First-principles data

crystal & system & method & remark & result \\
\hline
gaseous GaMe2(OAc) & name: (acetato)dimethylgallium & r2SCAN-D4//ωB97X-D3(BJ) & not checked against measurements; the ion is at best metastable & AEA (anion rearranges) -0.07 eV; E(neutral) − E(anion) at the rearranged anion geometry 1.81 eV \\
gaseous N2O & name: nitrous oxide & PBE0-D3(BJ)//ωB97X-D3(BJ) & this method's mean absolute error is over its lab check's limit; the ion is at best metastable & EA (adiabatic) -0.11 eV \\
gaseous SeCl4 & name: selenium tetrachloride & CCSD(T)//ωB97X-D3(BJ) & - & EA (adiabatic) 3.57 eV \\
gaseous Te(NCO) & name: (isocyanato)tellurium & ωB97M-V//ωB97X-D3(BJ) & not checked against measurements & EA (adiabatic) 2.44 eV \\
gaseous Ir(O2CH) & name: (formato)iridium & CCSD(T)//ωB97X-D3(BJ) & not checked against measurements; a ground state's spin is unsure; spin-contaminated & AEA (anion rearranges) 2.11 eV; E(neutral) − E(anion) at the rearranged anion geometry 2.52 eV \\
gaseous Ta(NtBu)(NEt2)3 & name: (tert-butylimido)tris(diethylamido)tantalum (TBTDET) & r2SCAN-D4//ωB97X-D3(BJ) & not checked against measurements; the ion is at best metastable & EA (adiabatic) -0.34 eV; anion vertical electron detachment energy (VEDE) 0.64 eV \\
gaseous SOF & name: fluorooxosulfur & B2GP-PLYP-D3(BJ)//ωB97X-D3(BJ) & - & EA (adiabatic) 1.29 eV \\
gaseous HfCl3(OH2) & name: aquatrichlorohafnium & ωB97M-V//ωB97X-D3(BJ) & not checked against measurements & EA (adiabatic) 1.10 eV \\
gaseous SiH3(OCH2CF3) & name: (2,2,2-trifluoroethoxy)silane & CCSD(T)//ωB97X-D3(BJ) & not checked against measurements; the ion is at best metastable & EA (adiabatic) -0.71 eV; anion vertical electron detachment energy (VEDE) 1.12 eV \\
gaseous SiF2(O2CH) & name: difluoro(formato)silicon & ωB97M-V//ωB97X-D3(BJ) & not checked against measurements & AEA (anion rearranges) 2.62 eV \\
gaseous Ni(OMe) & name: methoxonickel & PBE0-D3(BJ)//ωB97X-D3(BJ) & not checked against measurements; a ground state's spin is unsure & EA (adiabatic) 1.13 eV \\
gaseous Ti(NMe2)3 & name: tris(dimethylamido)titanium & r2SCAN-D4//ωB97X-D3(BJ) & not checked against measurements; a ground state's spin is unsure & EA (adiabatic) 0.01 eV; anion vertical electron detachment energy (VEDE) 0.48 eV \\